La4CoNi3O10 [P-1] by HSE06 => mean atomic volume 12.8 Å³/atom
CaAuO₂ [Cmmm] by SevenNet-0 (machine-learned potential) => mean atomic volume 14.5 Å³/atom
YCuO3 [R-3c] by PBEsol => mean atomic volume 10.5 Å³/atom
FeCu₇ [I4/mmm] by EAM (force field) => mean atomic volume 11.9 Å³/atom
Zr₂CoGe₂ [C2/m], under an applied pressure of 10 GPa by PBEsol => mean atomic volume 15.5 Å³/atom
Sc₂CoAl₄Ge₂ [I4/mmm] by PBEsol => mean atomic volume 16.6 Å³/atom
TiMo₂S₆ [P3̄1m] by r2SCAN+rVV10 => mean atomic volume 18.1 Å³/atom
Pt2SnSi2 [P63/mmc] by r2SCAN+SOC => mean atomic volume 17.6 Å³/atom
Pd₄Cu₃Ga [Fmmm] by PET-MAD-S 1.6 (machine-learned potential) => mean atomic volume 13.4 Å³/atom
WZn₇ [Fm3̄m] by HSEsol => mean atomic volume 14.2 Å³/atom
PtCu₈ [I4/mmm] by PET-OMat-S (machine-learned potential) => mean atomic volume 12.3 Å³/atom
Ba₂HfGeO₆ [P4/mmm] by PET-OMat-S (machine-learned potential) => mean atomic volume 13.7 Å³/atom